Calculated properties

Compound & Theory & Calculated lower sheet's gap [eV] & Calculated upper sheet's gap [eV] \\
\hline
SnS$_{2}$/WSSe van der Waals heterostructure & HSE06 with r2SCAN's spin-orbit shift & 1.90 & 2.46 \\
MoS$_{2}$/MoTeSe van der Waals heterostructure & HSE06 with r2SCAN's spin-orbit shift & 1.59 & 2.07 \\
ZrSSe/PdS$_{2}$ van der Waals heterostructure & HSE06 with r2SCAN's spin-orbit shift & 2.21 & 1.38 \\
BiITe/antimonene van der Waals heterostructure & HSE06 with r2SCAN's spin-orbit shift & 1.47 & 1.17 \\
BiTeCl/GaS van der Waals heterostructure & HSE06 with r2SCAN's spin-orbit shift & 3.30 & 1.54 \\
PtSeS/ZrSSe van der Waals heterostructure & HSE06 with r2SCAN's spin-orbit shift & 1.38 & 2.11 \\
MoSSe/ZrSSe van der Waals heterostructure & HSE06 with r2SCAN's spin-orbit shift & 1.38 & 1.94 \\
SnS$_{2}$/In2Se3-tet van der Waals heterostructure & HSE06 with r2SCAN's spin-orbit shift & 1.50 & 2.46 \\